Simulation summary

gas-phase reaction Mo(OEt)4 → Mo(OH)(OEt)3 + C2H4; transition-state theory on r²SCAN-D4//PBE0-D3(BJ) (remark: not checked against measurements); log10 k_uni (s⁻¹) in the high-pressure limit at 200 °C: -12.3; log10 k_uni (s⁻¹) in the high-pressure limit at 300 °C: -7.7; log10 k_uni (s⁻¹) in the high-pressure limit at 400 °C: -4.5
gas-phase reaction Ga(NEtMe) → GaH + MeN=CHMe; transition-state theory on PBE0-D3(BJ) (remark: not checked against measurements; the saddle lies below the separated products); log10 k_uni (s⁻¹) in the high-pressure limit at 200 °C: -1.3; log10 k_uni (s⁻¹) in the high-pressure limit at 300 °C: 1.4; log10 k_uni (s⁻¹) in the high-pressure limit at 400 °C: 3.2
gas-phase reaction NbH(NMe2)4 → Nb(NMe2)3 + HNMe2; transition-state theory on PBE0-D3(BJ) (remark: not checked against measurements; the saddle lies below the separated products; the products need a change of spin); log10 k_uni (s⁻¹) in the high-pressure limit at 200 °C: -3.3; log10 k_uni (s⁻¹) in the high-pressure limit at 300 °C: -0.5; log10 k_uni (s⁻¹) in the high-pressure limit at 400 °C: 1.5
the gas-phase reaction AlMe2(NHtBu) → AlMe2(NH2) + Me2C=CH2; transition-state theory on ωB97M-V//PBE0-D3(BJ) (remark: not checked against measurements); log10 k_uni (s⁻¹) in the high-pressure limit at 200 °C: -19.6; log10 k_uni (s⁻¹) in the high-pressure limit at 300 °C: -13.8; log10 k_uni (s⁻¹) in the high-pressure limit at 400 °C: -9.7
gas-phase reaction TiCpH(OMe)2 → TiCp(OMe) + MeOH; transition-state theory on ωB97M(2)//PBE0-D3(BJ) (remark: not checked against measurements; the saddle lies below the separated products; the products need a change of spin); log10 k_uni (s⁻¹) in the high-pressure limit at 200 °C: -11.3; log10 k_uni (s⁻¹) in the high-pressure limit at 300 °C: -6.8; log10 k_uni (s⁻¹) in the high-pressure limit at 400 °C: -3.7
the gas-phase reaction Hf(OMe)3(OEt) → Hf(OH)(OMe)3 + C2H4; transition-state theory on CCSD(T)//PBE0-D3(BJ) (remark: not checked against measurements); log10 k_uni (s⁻¹) in the high-pressure limit at 200 °C: -17.4; log10 k_uni (s⁻¹) in the high-pressure limit at 300 °C: -11.9; log10 k_uni (s⁻¹) in the high-pressure limit at 400 °C: -8.0
the gas-phase reaction Li(OtBu) → Li(OH) + Me2C=CH2; transition-state theory on PBE0-D3(BJ) (remark: not checked against measurements); log10 k_uni (s⁻¹) in the high-pressure limit at 200 °C: -12.5; log10 k_uni (s⁻¹) in the high-pressure limit at 300 °C: -7.8; log10 k_uni (s⁻¹) in the high-pressure limit at 400 °C: -4.6
gas-phase reaction Ge(OiPr)2 → GeH(OiPr) + Me2CO; transition-state theory on CCSD(T)//PBE0-D3(BJ) (remark: not checked against measurements; the saddle lies below the separated products); log10 k_uni (s⁻¹) in the high-pressure limit at 200 °C: -2.2; log10 k_uni (s⁻¹) in the high-pressure limit at 300 °C: 0.6; log10 k_uni (s⁻¹) in the high-pressure limit at 400 °C: 2.5
gas-phase reaction SiH3Cl → SiHCl + H2; transition-state theory on ωB97M(2)//PBE0-D3(BJ) (remark: not checked against measurements); log10 k_uni (s⁻¹) in the high-pressure limit at 200 °C: -16.2; log10 k_uni (s⁻¹) in the high-pressure limit at 300 °C: -10.9; log10 k_uni (s⁻¹) in the high-pressure limit at 400 °C: -7.1
gas-phase reaction HfCp2(OiPr)2 → HfCp2(OH)(OiPr) + propene; transition-state theory on ωB97M-V//PBE0-D3(BJ) (remark: not checked against measurements); log10 k_uni (s⁻¹) in the high-pressure limit at 200 °C: -15.5; log10 k_uni (s⁻¹) in the high-pressure limit at 300 °C: -10.4; log10 k_uni (s⁻¹) in the high-pressure limit at 400 °C: -6.7
gas-phase reaction Sr(NMe2)2 → SrH(NMe2) + MeN=CH2; transition-state theory on ωB97M(2)//PBE0-D3(BJ) (remark: not checked against measurements; the saddle lies below the separated products); log10 k_uni (s⁻¹) in the high-pressure limit at 200 °C: 1.2; log10 k_uni (s⁻¹) in the high-pressure limit at 300 °C: 4.4; log10 k_uni (s⁻¹) in the high-pressure limit at 400 °C: 6.2
gas-phase reaction SiH2Me2 → SiMe2 + H2; transition-state theory on r²SCAN-D4//PBE0-D3(BJ) (remark: not checked against measurements); log10 k_uni (s⁻¹) in the high-pressure limit at 200 °C: -15.4; log10 k_uni (s⁻¹) in the high-pressure limit at 300 °C: -10.4; log10 k_uni (s⁻¹) in the high-pressure limit at 400 °C: -6.8
the gas-phase reaction HfCp(NMe2)3 → HfCpH(NMe2)2 + MeN=CH2; transition-state theory on PBE0-D3(BJ) (remark: not checked against measurements); log10 k_uni (s⁻¹) in the high-pressure limit at 200 °C: -9.8; log10 k_uni (s⁻¹) in the high-pressure limit at 300 °C: -5.9; log10 k_uni (s⁻¹) in the high-pressure limit at 400 °C: -3.1
the gas-phase reaction Si(iPr)(NMe2)3 → SiH(NMe2)3 + propene; transition-state theory on ωB97M(2)//PBE0-D3(BJ) (remark: not checked against measurements); log10 k_uni (s⁻¹) in the high-pressure limit at 200 °C: -27.3; log10 k_uni (s⁻¹) in the high-pressure limit at 300 °C: -20.3; log10 k_uni (s⁻¹) in the high-pressure limit at 400 °C: -15.3
gas-phase reaction Ga(nPr)3 → GaH(nPr)2 + propene; transition-state theory on r²SCAN-D4//PBE0-D3(BJ) (remark: not checked against measurements); log10 k_uni (s⁻¹) in the high-pressure limit at 200 °C: 0.3; log10 k_uni (s⁻¹) in the high-pressure limit at 300 °C: 2.6; log10 k_uni (s⁻¹) in the high-pressure limit at 400 °C: 4.3
gas-phase reaction Hf(OtBu)4 → Hf(OH)(OtBu)3 + Me2C=CH2; transition-state theory on ωB97M-V//PBE0-D3(BJ) (remark: not checked against measurements); log10 k_uni (s⁻¹) in the high-pressure limit at 200 °C: -15.8; log10 k_uni (s⁻¹) in the high-pressure limit at 300 °C: -10.9; log10 k_uni (s⁻¹) in the high-pressure limit at 400 °C: -7.4
gas-phase reaction V(NtBu)(OiPr)3 → V(NtBu)(OH)(OiPr)2 + propene; transition-state theory on ωB97M(2)//PBE0-D3(BJ) (remark: not checked against measurements); log10 k_uni (s⁻¹) in the high-pressure limit at 200 °C: -14.4; log10 k_uni (s⁻¹) in the high-pressure limit at 300 °C: -9.4; log10 k_uni (s⁻¹) in the high-pressure limit at 400 °C: -5.8
gas-phase reaction Zr(NHMe)4 → ZrH(NHMe)3 + HN=CH2; transition-state theory on PBE0-D3(BJ)//ωB97M-V (remark: not checked against measurements; the saddle lies below the separated products); log10 k_uni (s⁻¹) in the high-pressure limit at 200 °C: -7.0; log10 k_uni (s⁻¹) in the high-pressure limit at 300 °C: -3.6; log10 k_uni (s⁻¹) in the high-pressure limit at 400 °C: -1.1
gas-phase reaction AsH2Et → AsH + C2H6; transition-state theory on ωB97M-V//PBE0-D3(BJ) (remark: not checked against measurements; the products need a change of spin); log10 k_uni (s⁻¹) in the high-pressure limit at 200 °C: -8.6; log10 k_uni (s⁻¹) in the high-pressure limit at 300 °C: -4.7; log10 k_uni (s⁻¹) in the high-pressure limit at 400 °C: -2.0
gas-phase reaction AlCl2(NiPr2) → AlCl2(NHiPr) + propene; transition-state theory on ωB97M(2)//PBE0-D3(BJ) (remark: not checked against measurements); log10 k_uni (s⁻¹) in the high-pressure limit at 200 °C: -19.4; log10 k_uni (s⁻¹) in the high-pressure limit at 300 °C: -13.6; log10 k_uni (s⁻¹) in the high-pressure limit at 400 °C: -9.6
gas-phase reaction Sc(OiPr)3 → ScH(OiPr)2 + Me2CO; transition-state theory on PBE0-D3(BJ) (remark: not checked against measurements; the saddle lies below the separated products; a lower saddle may have been missed); log10 k_uni (s⁻¹) in the high-pressure limit at 200 °C: -6.5; log10 k_uni (s⁻¹) in the high-pressure limit at 300 °C: -2.0; log10 k_uni (s⁻¹) in the high-pressure limit at 400 °C: 1.1
gas-phase reaction SiH3Cl → SiH2 + HCl; transition-state theory on r²SCAN-D4//ωB97M-V (remark: not checked against measurements; the saddle lies below the separated products); log10 k_uni (s⁻¹) in the high-pressure limit at 200 °C: -19.2; log10 k_uni (s⁻¹) in the high-pressure limit at 300 °C: -12.8; log10 k_uni (s⁻¹) in the high-pressure limit at 400 °C: -8.4
gas-phase reaction ZrCl3(StBu) → ZrCl3(SH) + Me2C=CH2; transition-state theory on CCSD(T)//PBE0-D3(BJ) (remark: not checked against measurements); log10 k_uni (s⁻¹) in the high-pressure limit at 200 °C: -4.8; log10 k_uni (s⁻¹) in the high-pressure limit at 300 °C: -1.5; log10 k_uni (s⁻¹) in the high-pressure limit at 400 °C: 0.9
the gas-phase reaction TaF4(NEt2) → TaHF4 + EtN=CHMe; transition-state theory on PBE0-D3(BJ) (remark: not checked against measurements; the saddle lies below the separated products); log10 k_uni (s⁻¹) in the high-pressure limit at 200 °C: -6.3; log10 k_uni (s⁻¹) in the high-pressure limit at 300 °C: -2.9; log10 k_uni (s⁻¹) in the high-pressure limit at 400 °C: -0.4